DFT results

Compound; Symmetry; Case; Theory; Remark; Total spin magnetic moment of the cell [Bohr magnetons]; max. atomic spin moment m_s [Bohr magnetons]
trigonal In4Se3S; P3m1; Cd(In) defect (site 2 of 4), 1/16 substitution; PBE+D3(BJ); doubtful; 0.203; 0.016